Simulation summary

* PdAgTe₄ [P2/m]: r2SCAN+rVV10 electrons per atom (filled shells, Te 5p) 4.2, band centre from the Fermi level (filled shells, Te 5p) -3.28 eV
* IrLaCaO₆ [P3̄1c]: r2SCAN meta-GGA electrons per atom (filled shells, La 5d) 1.0, band centre from the Fermi level (filled shells, La 5d) -3.12 eV, electrons per atom (filled shells, La 4f) 0.2, band centre from the Fermi level (filled shells, La 4f) -2.11 eV, electrons per atom (filled shells, Ir 5d) 5.8, band centre from the Fermi level (filled shells, Ir 5d) -5.78 eV
* Ce3BiO4Cl4 [Pmm2]: r2SCAN+U electrons per atom (filled shells, Bi 6p) 1.3, band centre from the valence band top (filled shells, Bi 6p) -5.33 eV, electrons per atom (filled shells, O 2p) 4.8, band centre from the valence band top (filled shells, O 2p) -3.96 eV, electrons per atom (filled shells, Cl 3p) 5.5, band centre from the valence band top (filled shells, Cl 3p) -4.15 eV
* W₂O₅ [Cmmm]: r2SCAN+U electrons per atom (filled shells, W 5d) 3.3, band centre from the Fermi level (filled shells, W 5d) -5.95 eV, electrons per atom (filled shells, O 2p) 4.9, band centre from the Fermi level (filled shells, O 2p) -5.78 eV